Calculated properties

crystal  space group  method  compression modulus [GPa]
Pt6Ge2Si  P-62m, hexagonal  r2SCAN meta-GGA  204